CdCN2 (R-3m), -0.8% biaxial strain in the (11-20) plane; HSE; calculated band gap 3.62 eV
MgSnPSb (I212121, orthorhombic), on the lattice of MgSnPAs; M06-HF; calculated minimum direct energy gap 4.968 eV
Ca2Rh (Fm-3m, cubic); HSE; atomic volume 27.7 A^3/atom
Ba2SrZn (P4/mmm, tetragonal); optB88-vdW; N(E) within ~0.2 eV of E_F 1.010 states/eV per atom; avg. Fermi velocity v_F 3.263 10⁵ m/s; free-carrier plasma energy averaged over all directions 2.954 eV; bare in-plane plasma frequency ω_p,ab 2.954 eV; Drude plasma energy ħω_p along the c axis 2.953 eV; ρ × λ (directional average) 22.70 10⁻¹⁶ Ω m²
CaIn2PbIBr5 (P1, triclinic); HSE; calculated band gap 3.68 eV
CdPbS2 (R3m, rhombohedral), on the lattice of CdHgS2; HSE; mean nearest-neighbor separation 2.537 angstrom; average distance from the Pb site to its 4 nearest neighbors 2.700 angstrom
CaAlSi (I41md, tetragonal); GGA-PBEsol; formation energy per atom -0.40 eV atom⁻¹
PbGe4C (P3m1, trigonal); HSEsol (remark: without LO-TO splitting); highest phonon wavenumber at q = 0 (without LO–TO splitting) 674 cm⁻¹
CdHfN2 (P3m1, trigonal); r2SCAN+rVV10; atomic volume 13.5 A^3/atom
Na2MoO2S2 (C2/c, monoclinic); HSE; calculated band gap 2.99 eV
CeScSi (I4/mmm), -2% biaxial strain in the (001) plane; SevenNet-0 (machine-learned potential) (remark: without LO-TO splitting); highest phonon wavenumber at q = 0 (without LO–TO splitting) 231 cm⁻¹
BaSrPdAl (R3m, rhombohedral); rev-vdW-DF2; N(E) within ~0.2 eV of E_F 0.958 states/eV per atom; avg. Fermi velocity v_F 3.134 10⁵ m/s
Sc2In2BN5 (R3m, rhombohedral); r²SCAN (remark: without LO-TO splitting); highest phonon wavenumber at q = 0 (without LO–TO splitting) 718 cm⁻¹
YWN3 (P21/m, monoclinic); HSE; calculated minimum direct energy gap 2.338 eV
MnAu2Ga (Fm-3m, cubic), -1.2% uniaxial strain along [110]; SCAN+rVV10; magnetic moment per atom 1.04 μB per atom
Sn2NbTe2 (I4/mmm); HSE06+D3(BJ); N(E) within ~0.2 eV of E_F 0.405 states/eV per atom
Zr4N3O (Cmmm); r²SCAN; room-temperature resistivity 29.3 micro-ohm cm
CuSnSbTe (R3m, rhombohedral); HSE; minimum optical phonon frequency ω_min at the Γ point (imaginary modes negative) 36.12 cm⁻¹
Ta3Nb3Ir2 (R32, rhombohedral); LDA (remark: doubtful: it includes the strain energy of another functional's geometry); formation energy per atom -0.44 eV atom⁻¹
Hf2S (P63/mmc, hexagonal), +2.4% biaxial strain in the (10-10) plane; GGA-PBEsol (remark: without LO-TO splitting); highest phonon wavenumber at q = 0 (without LO–TO splitting) 300 cm⁻¹
AlYPd2 (P4/mmm, tetragonal); PET-OMat-S (machine-learned potential); minimum optical phonon frequency ω_min at the Γ point (imaginary modes negative) 90.21 cm⁻¹
Al2PBi (I-42d); DSH; calculated minimum direct energy gap 1.448 eV
CsAlTe2 (C2/c, monoclinic); HSE; electron effective mass m* 0.66 m_0
TaNb3S8 (C2/m, monoclinic); rVV10; atomic volume 19.9 A^3/atom
PbSi5C2 (Amm2, orthorhombic); rSCAN; N(E) within ~0.2 eV of E_F 0.196 states/eV per atom
KLi2Sb (R-3m); HSE; calculated minimum direct energy gap 1.171 eV
GaAl2P2Sb (I-4m2, tetragonal); PET-MAD-S 1.6+D3(BJ) (machine-learned potential); c44 51.71 GPa; ν_H 0.267; Vickers hardness (empirical model) 5.836 GPa; polycrystalline P-wave velocity 5.709 km/s; v_t (polycrystal) 3.218 km/s; Debye temperature from elastic constants 375.9 K
PtNiGeSi (Pmn21, orthorhombic); HSEsol+SOC; calculated band gap 0.00 eV
Ca2Cu2AsSb (P-6m2), +1.2% biaxial strain in the (10-10) plane; MACE-MPA-0 (machine-learned potential); minimum optical phonon frequency ω_min at the Γ point (imaginary modes negative) 57.89 cm⁻¹
Hf2TaNbGe2 (Immm, orthorhombic), +4.5% shear strain between [001] and [010]; HSEsol+SOC; N(E) within ~0.2 eV of E_F 0.349 states/eV per atom
Ag5Al (P4/mmm, tetragonal), -1.5% uniaxial strain along [100]; PET-OMAD-S (machine-learned potential); minimum optical phonon frequency ω_min at the Γ point (imaginary modes negative) 54.63 cm⁻¹
WGe5C6 (C222, orthorhombic), at 3 GPa; PET-OMAD-S (machine-learned potential); minimum optical phonon frequency ω_min at the Γ point (imaginary modes negative) 136.6 cm⁻¹